[PBEsol ΔSCF on r2SCAN+rVV10 geometries] bare Ru(0001), Cl atom (in Cl4Ta; bonded to Ta) of the adsorbed product of the step TaCl5 → TaCl4* + Cl*, coverage 0.99 per nm² (remark: not checked against measurements; the product may have lower forms): Cl 2p3/2 binding energy shift relative to the average over inequivalent Cl atoms bonded to Ta in gas-phase TaCl5, with the adsorbate-free surface's work function added = -2.30 eV
[PBEsol ΔSCF on r2SCAN+rVV10 geometries] Mo(110) slab with a p(2×1) array of O adatoms in threefold-coordinated hollows (½ monolayer), Cl atom (in Cl4Si2; bonded to Si; one of 4 alike) of reacted Si2Cl6 (split into Cl4Si2 (on O) and 2 × Cl (on Mo)), θ = 0.89 nm⁻² (remark: not checked against measurements; other products may be lower): Cl 2p3/2 CLS vs. Si-bonded Cl in gas-phase Si2Cl6 (WF of the adsorbate-free surface added) = -1.29 eV
[HSE06 ΔSCF on r2SCAN+rVV10 geometries] amorphous Al2O3 with 7.2 OH per nm², Cl atom (bonded to Sn; Cl-Sn 2.34 Å; one of 2 alike) of intact adsorbed SnCl4, coverage 0.90 per nm² (remark: not checked against measurements; one small patch, and a learned potential made the glass; the surface is metastable, as it has a lower form): Cl 2p3/2 core-electron binding energy shift (ΔCEBE) relative to Cl bound to Sn in an isolated SnCl4 molecule = -2.84 eV
[HSE06 ΔSCF on r2SCAN+rVV10 geometries] bare monoclinic HfO2(-111), Cl atom (bonded to Si, and to Hf of the surface) of intact adsorbed SiMe3Cl, coverage 0.76 per nm² (remark: not checked against measurements; at best metastable, as a reacted form is lower): Cl 2p3/2 binding energy shift relative to Cl bonded to Si in gas-phase trimethylchlorosilane = 0.12 eV
[PBEsol ΔSCF on r2SCAN+rVV10 geometries] amorphous SiO2 with a surface Si-CH3 density of 4.1 nm⁻², Cl atom (in Cl3Zr; bonded to Zr; one of 3 alike) of reacted ZrCl4 (split into Cl3Zr (on O) and Cl (on Si)), θ = 0.69 nm⁻² (remark: not checked against measurements; one small patch, and a learned potential made the glass; other products may be lower): Cl 2p3/2 core-electron binding energy shift (ΔCEBE) relative to Cl bound to Zr in an isolated ZrCl4 molecule = -1.49 eV
[r2SCAN ΔSCF on r2SCAN+rVV10 geometries] unpassivated silicon (100) in the p(2×2) tilted-dimer structure, Cl atom (bonded to Hf, and to Si of the surface; one of 2 alike) of intact adsorbed HfCl4, θ = 0.85 nm⁻² (remark: not checked against measurements; at best metastable, as a reacted form is lower): Cl 2p3/2 core-electron binding energy shift (ΔCEBE) relative to Cl bound to Hf in an isolated HfCl4 molecule = -1.21 eV, initial-state Cl 2p3/2 chemical shift referenced to Hf-bonded Cl in the free HfCl4 molecule = 0.96 eV, final-state contribution to the Cl 2p3/2 core-level shift relative to Cl bonded to Hf in gas-phase HfCl4 = -2.17 eV